Q: What does DFT-r2SCAN give for an In atom (with a share of the trapped electrons; neighbours O at 2.15, 2.25, 2.26, 2.26 and 2.47 Å; nearest metal Zn at 2.60 Å; 4.14 Å from the defect) at interstitial H (charge -1; as a hydroxyl; nearest metals Zn at 2.5 Å, Zn at 2.5 Å, Zn at 2.7 Å, Ga at 2.8 Å and In at 3.1 Å) in amorphous In-Ga-Zn oxide (In:Ga:Zn = 1:1:2) (remark: a learned potential made the glass; it may ionize in a larger cell; metals trap two of the electrons, and in HSE06 such forms are almost never as stable as charge +1; includes a lasting rearrangement of the glass)?
A: The gain of s electrons in the atom's sphere (relative to the same atom without the defect) is 0.12.

Q: What does DFT-r2SCAN give for a Ga atom (with a share of the trapped electrons; neighbours O at 1.85, 2.01 and 2.08 Å; nearest metal Zn at 2.57 Å; 1.59 Å from the defect) at an O vacancy with one H 2.1 Å away (charge -1; as H on metal; the missing O was bonded to 1 In, 1 Ga and 1 Zn; the metals nearest to the vacant site are Zn at 1.5 Å, Ga at 1.6 Å, In at 2.4 Å, Ga at 3.1 Å and Zn at 3.3 Å) in amorphous In-Ga-Zn oxide (In:Ga:Zn = 1:3:2) (remark: a learned potential made the glass; the structure isn't a minimum in HSE06; metals trap two of the electrons, and in HSE06 such forms are almost never as stable as charge +1)?
A: The gain of s electrons in the atom's sphere (relative to the same atom without the defect) is 0.16.

Task: estimate the DFT-r2SCAN result for a Ga atom (with a share of the trapped electrons; neighbours O at 1.85, 1.94, 2.00 and 2.08 Å; nearest metal In at 2.89 Å; 1.77 Å from the defect) at an O vacancy (charge 0; the missing O was bonded to 2 In, 1 Ga and 1 Zn; nearest metals In at 1.7 Å, Ga at 1.8 Å, Zn at 2.2 Å, In at 2.4 Å and In at 3.4 Å) in amorphous In-Ga-Zn-O (In:Ga:Zn = 3:2:1) (remark: a learned potential made the glass).
Answer: gain of s electrons in the atom's sphere (relative to the same atom without the defect) 0.06

Q: What does DFT-r2SCAN give for a Ga atom (with a share of the trapped electrons; neighbours O at 1.85, 1.96 and 1.98 Å; nearest metal In at 2.73 Å; 2.54 Å from the defect) at interstitial H (charge -1; as a hydroxyl; nearest metals Ga at 2.4 Å, Ga at 2.5 Å, Ga at 2.5 Å, In at 2.9 Å and Ga at 3.2 Å) in amorphous In-Ga-O with In:Ga = 1:2 (remark: a learned potential made the glass; metals trap two of the electrons, and in HSE06 such forms are almost never as stable as charge +1)?
A: The gain of s electrons in the atom's sphere (relative to the same atom without the defect) is 0.14.

Task: estimate the DFT-r2SCAN result for a Ga atom (with a share of the trapped electrons; neighbours O at 1.91, 1.93 and 1.94 Å; nearest metal Zn at 2.54 Å; 1.44 Å from the defect) at an O vacancy with one H 2.1 Å away (charge -1; as H on metal; the missing O was bonded to 1 Ga and 2 Zn; the metals nearest to the vacant site are Ga at 1.4 Å, Zn at 1.7 Å, Zn at 1.7 Å, Zn at 2.9 Å and Ga at 3.2 Å) in amorphous Ga-Zn-O with Ga:Zn = 1:5 (remark: a learned potential made the glass; metals trap two of the electrons, and in HSE06 such forms are almost never as stable as charge +1).
Answer: gain of s electrons in the atom's sphere (relative to the same atom without the defect) 0.10

Task: estimate the DFT-r2SCAN result for an In atom (with a share of the trapped electrons; neighbours O at 2.17, 2.23, 2.23 and 2.28 Å; nearest metal In at 3.07 Å; 5.59 Å from the defect) at interstitial H (charge -1; as a hydroxyl; nearest metals In at 2.6 Å, In at 2.6 Å, Ga at 2.8 Å, Ga at 2.9 Å and In at 2.9 Å) in amorphous In-Ga-O with In:Ga = 2:1 (remark: a learned potential made the glass; it may ionize in a larger cell; metals trap two of the electrons, and in HSE06 such forms are almost never as stable as charge +1; includes a lasting rearrangement of the glass).
Answer: gain of s electrons in the atom's sphere (relative to the same atom without the defect) 0.16

Task: estimate the DFT-r2SCAN result for a Zn atom (with a share of the trapped electrons; neighbours O at 1.99, 2.04 and 2.09 Å; nearest metal Ga at 2.36 Å; 4.92 Å from the defect) at interstitial H (charge -1; as a hydroxyl; nearest metals Zn at 2.4 Å, Ga at 2.4 Å, Ga at 2.6 Å, Ga at 2.8 Å and Zn at 3.1 Å) in amorphous In-Ga-Zn-O (In:Ga:Zn = 1:3:6) (remark: a learned potential made the glass; metals trap two of the electrons, and in HSE06 such forms are almost never as stable as charge +1).
Answer: gain of s electrons in the atom's sphere (relative to the same atom without the defect) 0.09

Task: estimate the DFT-r2SCAN result for a Ga atom (with a share of the trapped electrons; neighbours O at 1.91, 1.92 and 2.09 Å; nearest metal In at 2.82 Å; 2.26 Å from the defect) at an O vacancy holding one H (charge -1; as H on metal; the missing O was bonded to 1 In, 1 Ga and 1 Zn; nearest metals In at 1.8 Å, Zn at 2.1 Å, Ga at 2.3 Å, In at 3.2 Å and In at 3.3 Å) in amorphous In-Ga-Zn-O (In:Ga:Zn = 2:3:1) (remark: a learned potential made the glass; it may ionize in a larger cell; metals trap two of the electrons, and in HSE06 such forms are almost never as stable as charge +1; includes a lasting rearrangement of the glass).
Answer: gain of s electrons in the atom's sphere (relative to the same atom without the defect) 0.23

Task: estimate the DFT-r2SCAN result for a Ga atom (with a share of the trapped electrons; neighbours O at 1.98, 1.98 and 2.12 Å; nearest metal Ga at 3.11 Å; 2.49 Å from the defect) at interstitial H (charge -1; as a hydroxyl; nearest metals Zn at 2.5 Å, Ga at 2.5 Å, Zn at 2.6 Å, Ga at 2.7 Å and Zn at 2.8 Å) in amorphous Ga-Zn-O with Ga:Zn = 1:2 (remark: a learned potential made the glass; it may ionize in a larger cell; metals trap two of the electrons, and in HSE06 such forms are almost never as stable as charge +1).
Answer: gain of s electrons in the atom's sphere (relative to the same atom without the defect) 0.26

Task: estimate the DFT-r2SCAN result for a Ga atom (with a share of the trapped electrons; neighbours O at 1.88, 1.91 and 2.00 Å; nearest metal Zn at 2.38 Å; 1.34 Å from the defect) at an O vacancy with one H 4.0 Å away (charge -1; as H on metal; the missing O was bonded to 2 Ga and 2 Zn; the metals nearest to the vacant site are Ga at 1.3 Å, Zn at 1.8 Å, Zn at 2.1 Å, Zn at 3.2 Å and Zn at 3.4 Å) in amorphous Ga-Zn-O with Ga:Zn = 1:1 (remark: a learned potential made the glass; metals trap two of the electrons).
Answer: gain of s electrons in the atom's sphere (relative to the same atom without the defect) 0.14